Crystal & Case & Theory & Remark & Result \\
\hline
fluorinated monoclinic HfO2(-111), with 18.3 F per nm² & reaction Hf(acac)3* + F* + Sn(acac)2(g) → Hf(acac)4* + SnF(acac)(g) at a top Hf atom (originally bonded to 6 F; already out on the surface, 6.3 Å from its lattice site), in a rebuilt form of the surface, 1.31 nm² cell & RPBE//r²SCAN+rVV10 & not checked against measurements; a state may be metastable; crowded by its periodic images; the surface has many rebuilt forms, and lower ones may exist; the surface is metastable, as it has a lower form & reaction energy of the ligand's uptake 1.65 eV \\
4H-SiC(11-20) with H on all other sites & reaction C2H2(g) → C2H2* (addition to dangling bonds; one C atom bonds to each site) at two top atoms that face each other across a trough (bare Si and bare C), 1.07 nm² cell & RPBE//r²SCAN+rVV10 & not checked against measurements & reaction energy (from the separated reactants to the product) -3.88 eV \\
interstitial H atom close to the interface between SiO$_2$ and Si(001) (model no. 2) & 7.0 Å into the Si from interface 2, bonded to 2 Si at charge +1, bonded to 1 Si at charge -1 & HSE06 & one site in one model; shallow levels aren't counted; its depth differs with its charge & stable charge with the Fermi level at the VBM of Si 1 e; stable charge with the Fermi level at the CBM of Si -1 e \\
Cl on O's site in amorphous Ga-Zn oxide (Ga:Zn = 1:2) & Fermi level at the conduction band minimum, against ½Cl2 and ½O2 & r2SCAN & a learned potential made the glass; not checked against measurements; some of its traps are shallow in r2SCAN, and may ionise in a larger cell & standard deviation over sites of the formation energy (charge -1) 0.59 eV \\
O_i near the a-HfO$_2$/a-In$_2$O$_3$ interface & 2.4 Å into the amorphous HfO2 from interface 1, bonded to 1 Hf + 2 O at charge +2, bonded to 2 Hf + 2 In at charge -2 & TASK & one site in one model; the defect moves or rebonds away from this site; its depth differs with its charge; the same calculation in HSE06 missed its lab check & effective correlation energy U (charge +1) 0.50 eV \\
gaseous TiEt4⁻ & doublet, anion of: tetraethyltitanium & ωB97X-D3(BJ) & - & zero-point energy 6.820 eV \\
Ir(acac)3(ads) → Ir(acac)2(ads) + acac(ads) on acac-precovered Ir(111) (1.9 acac/nm²) & 1.61 nm² cell, acac: acetylacetonate & harmonic transition-state theory on r²SCAN+rVV10//rev-vdW-DF2 & the same calculation in rev-vdW-DF2 missed its lab check on clean surfaces' barriers; an adsorbed state may be short-lived; the barrier may be too high, as the path starts above the reactants' lowest state; DFT didn't follow the whole path; may be too fast, as any rise to the separated fragments isn't counted & log10 of the forward rate constant in s⁻¹ (200 °C) -6.9; log10 of the forward rate constant in s⁻¹ (300 °C) -4.1; log10 of the forward rate constant in s⁻¹ (400 °C) -2.1 \\
isolated Fe adatom at the B-type step (triangular microfacet) on Rh(111) & - & PBEsol & the same calculation in r2SCAN+rVV10 missed its lab check on barriers & hopping barrier on the upper terrace 0.212 eV; hopping barrier along the step's foot 0.463 eV; barrier for descending the step by a hop, from its upper edge 0.696 eV; Ehrlich-Schwoebel barrier by a hop (descent saddle less terrace saddle) 0.563 eV; barrier for descending the step by exchange, from its upper edge 0.400 eV; Ehrlich-Schwoebel barrier by exchange (descent saddle less terrace saddle) 0.267 eV \\
hydroxylated monoclinic ZrO2(-111), with 4.5 bridging OH per nm² & C atom (in C7H10NZr; bonded to H, 2 C and Zr; one of 5 alike) of the adsorbed product of the step O-Zr(C5H5)(NMe2)2* → O-Zr(C5H5)(NMeCH2)* + HNMe2 (earlier: ZrCp(NMe2)3 binds at O-H and loses NMe2 as HNMe2), coverage 0.75 per nm² & HSE06 ΔSCF on r²SCAN+rVV10 geometries & not checked against measurements; the product may have lower forms & core-level C 1s binding-energy shift (relative to C bonded to H, 2 C and Zr in gaseous ZrCp(NMe2)3) -0.56 eV \\
substitutional Cl at the O site in a-InGaZnO with In:Ga:Zn = 10:1:1 & mean over sites & HSE06 & a learned potential made the glass; not checked against measurements; a lower hop is often missed; one hop doesn't show how mobile it is & lowest single-hop barrier (charge +1, Cl moves to another place) 1.62 eV \\
In-Ga-Zn oxide (amorphous, 2:1:3 metal atomic ratio) & O atom (neighbours Zn at 1.98 Å (which has 4 O), Zn at 1.98 Å (4 O), Zn at 2.09 Å (4 O), In at 2.10 Å (5 O); 2.54 Å from the defect) at an O vacancy (charge +2; the missing O was bonded to 1 In, 1 Ga and 2 Zn; nearest metals Zn at 2.1 Å, Zn at 2.3 Å, In at 2.4 Å, Ga at 2.4 Å and Zn at 3.3 Å), 1 eV broadening, energy scale calibrated to ZnO's measured peak & r²SCAN with half a core hole & such values missed their lab check; a learned potential made the glass & onset of the O K-edge absorption (where the cross-section reaches 0.25 Mb) 531.36 eV; centroid of the O K-edge absorption (over 528 to 548 eV) 538.64 eV; peak energy of the O K-edge absorption (1st of 3 peaks) 535.5 eV; peak energy of the O K-edge absorption (2nd of 3 peaks) 537.7 eV; peak energy of the O K-edge absorption (3rd of 3 peaks) 541.4 eV \\
insertion reaction VCl$_4$ + SiF$_2$ → V(SiClF$_2$)Cl$_3$ in the gas phase & - & CCSD(T)//ωB97X-D3(BJ) & the same calculation in ωB97M-V missed its lab check on activation energies; its basis overbinds saddles with such heavy atoms, so the barrier is probably too low & activation enthalpy at 298 K (from separated reactants, doublet path) 0.3 kJ/mol \\